Simulation summary

Q: What does r2SCAN give for Gd3NbO7 (P-1, triclinic)?
A: The n-type DOS effective mass is 3.7 m_e, the N_c at 300 K is 1.8e+20 per cm³, the splitting between the lowest CB and the next like-spin CB is 0.08 eV, the energy separation to the opposite-spin conduction band minimum is 0.00 eV, the effective mass of a hole (m*_h) is 4.0 m_e and the hole density-of-states effective mass is 2.7 m_e.

Task: estimate the r²SCAN+rVV10 result for AgGaTeS (Cc, monoclinic).
Answer: n-type DOS effective mass 0.13 m_e, N_c at 300 K 1.2e+18 per cm³, energy offset of the second conduction band from the first 1.21 eV, effective mass of a hole (m*_h) 0.42 m_e, hole density-of-states effective mass 0.50 m_e and effective density of states for holes at T = 300 K 8.8e+18 per cm³

Q: What does r2SCAN give for Na2MgHfS4 (P2/m, monoclinic)?
A: The n-type DOS effective mass is 1.4 m_e, the N_c at 300 K is 3.9e+19 per cm³, the energy offset of the second conduction band from the first is 1.62 eV, the effective mass of a hole (m*_h) is 1.2 m_e, the hole density-of-states effective mass is 2.6 m_e and the effective density of states for holes at T = 300 K is 1.1e+20 per cm³.

Q: What does r²SCAN+U give for Ni2CoV2O8 (Cmce, orthorhombic)?
A: The n-type DOS effective mass is 7.0 m_e, the N_c at 300 K is 4.6e+20 per cm³, the splitting between the lowest CB and the next like-spin CB is 0.00 eV, the energy separation to the opposite-spin conduction band minimum is 0.12 eV, the effective mass of a hole (m*_h) is 3.8 m_e and the hole density-of-states effective mass is 3.9 m_e.

Task: estimate the r²SCAN+rVV10 result for Cs2U3S8 (C2/m, monoclinic).
Answer: n-type DOS effective mass 3.7 m_e, N_c at 300 K 1.8e+20 per cm³, splitting between the lowest CB and the next like-spin CB 0.25 eV, energy separation to the opposite-spin conduction band minimum 0.32 eV, effective mass of a hole (m*_h) 1.9 m_e and hole density-of-states effective mass 3.0 m_e

Task: estimate the r²SCAN+rVV10 result for CaY2S4 (Fd-3m, cubic).
Answer: n-type DOS effective mass 0.88 m_e, N_c at 300 K 2.1e+19 per cm³, energy offset of the second conduction band from the first 0.00 eV, effective mass of a hole (m*_h) 2.6 m_e, hole density-of-states effective mass 8.9 m_e and effective density of states for holes at T = 300 K 6.7e+20 per cm³

Task: estimate the r2SCAN result for BaBiO2I (Cmcm).
Answer: n-type DOS effective mass 1.0 m_e, N_c at 300 K 2.6e+19 per cm³, energy offset of the second conduction band from the first 0.29 eV, effective mass of a hole (m*_h) 2.7 m_e, hole density-of-states effective mass 4.7 m_e and effective density of states for holes at T = 300 K 2.6e+20 per cm³

Q: What does r²SCAN+U give for NiGa(BO3)2 (P-1, triclinic)?
A: The n-type DOS effective mass is 4.5 m_e, the N_c at 300 K is 2.4e+20 per cm³, the splitting between the lowest CB and the next like-spin CB is 2.04 eV, the effective mass of a hole (m*_h) is 3.0 m_e, the hole density-of-states effective mass is 5.7 m_e and the effective density of states for holes at T = 300 K is 3.4e+20 per cm³.